First-principles data

## Cu2InPt3 (Cmmm, no. 65), (010) surface, 18.1 Å slab
r²SCAN results
mean distance to the nearest neighbour: 2.625 Å
distance between the film's outermost nuclei: 16.52 Å
shortest distance between two atoms: 2.557 Å

## OSiSr3 (Pnma, no. 62), (100) surface, 3.5 Å slab
HSE results
mean distance to the nearest neighbour: 2.569 Å
distance between the film's outermost nuclei: 2.148 Å
shortest distance between two atoms: 2.408 Å

## YZn2Ge2 (Cmcm), (001) surface, 7.9 Å film
r²SCAN results
mean distance to the nearest neighbour: 2.603 Å
distance between the film's outermost nuclei: 6.259 Å
shortest distance between two atoms: 2.439 Å

## As2HfLa (R-3m, no. 166), (11-20) surface, 10.0 Å slab
r²SCAN results
mean distance to the nearest neighbour: 2.722 Å
distance between the film's outermost nuclei: 8.258 Å
shortest distance between two atoms: 2.541 Å

## AuMgPdY (F-43m, no. 216), (110) surface, 4.8 Å slab
r²SCAN results
mean distance to the nearest neighbour: 2.737 Å
distance between the film's outermost nuclei: 2.645 Å
shortest distance between two atoms: 2.702 Å

## In3Se (R-3m, no. 166), (11-20) surface, 3.9 Å slab
GGA-PBEsol results
mean distance to the nearest neighbour: 2.792 Å
distance between the film's outermost nuclei: 2.798 Å
shortest distance between two atoms: 2.736 Å

## CaAg2Ga (R-3m), (11-20) surface, 11.3 Å film
r²SCAN results
mean distance to the nearest neighbour: 2.765 Å
distance between the film's outermost nuclei: 9.059 Å
shortest distance between two atoms: 2.651 Å

## Ag2S6SeV3 (P-62m, no. 189), (10-10) surface, 14.1 Å slab
r²SCAN results
mean distance to the nearest neighbour: 2.347 Å
distance between the film's outermost nuclei: 12.95 Å
shortest distance between two atoms: 2.179 Å

## 1T-PdSe2 (P-3m1), (11-20) surface, 7.5 Å film
r²SCAN results
mean distance to the nearest neighbour: 2.481 Å
distance between the film's outermost nuclei: 6.119 Å
shortest distance between two atoms: 2.414 Å

## AuIn4Ti5 (P4/mmm, no. 123), (110) surface, 8.3 Å slab
r²SCAN results
mean distance to the nearest neighbour: 2.869 Å
distance between the film's outermost nuclei: 6.681 Å
shortest distance between two atoms: 2.733 Å

## K2Sn3Te5 (C2/m), (010) surface, 9.0 Å film
HSE results
mean distance to the nearest neighbour: 2.986 Å
distance between the film's outermost nuclei: 7.545 Å
shortest distance between two atoms: 2.727 Å

## ZrWGe (Pnma), (100) surface, 14.0 Å film
r²SCAN results
mean distance to the nearest neighbour: 2.622 Å
distance between the film's outermost nuclei: 12.94 Å
shortest distance between two atoms: 2.464 Å